Calculated properties

4H-silicon carbide, P–vacancy complex (P<sub>C</sub>–V<sub>C</sub>), kk configuration on the C sublattice in 4H, +2 charge state, total spin 1/2, near-C1 symmetry
functional: PBEsol on HSE06 geometries
sum of C atomic spin populations: 0.33 electrons
sum of P atomic spin populations: 0.01 electrons
sum of Si atomic spin populations: 0.66 electrons

β-silicon nitride, C–P complex (C<sub>N</sub>–P<sub>Si</sub>), charge state -1, total spin 1/2, N site with CN = 3 (avg. N–Si 1.74 Å), point group ≈ Cs
functional: DD-PBE0 on HSE06 geometries
remark: this charge is never the stable one
sum of C atomic spin populations: 0.02 electrons
sum of N atomic spin populations: 0.42 electrons
sum of P atomic spin populations: 0.40 electrons
sum of Si atomic spin populations: 0.16 electrons

carbon (C) (space group Fd-3m, no. 227), Cu at a substitutional site, +1 charge state, spin-1, near-C_3v symmetry
functional: PBEsol on HSE06 geometries
sum of C atomic spin populations: 1.59 electrons
sum of Cu atomic spin populations: 0.41 electrons

monoclinic hafnia, C interstitial defect, defect charge +3, electron spin 1/2, point symmetry ~C1
functional: DD-PBE0 on HSE06 geometries
remark: this charge is never the stable one
sum of C atomic spin populations: 0.60 electrons
sum of Hf atomic spin populations: 0.04 electrons
sum of O atomic spin populations: 0.36 electrons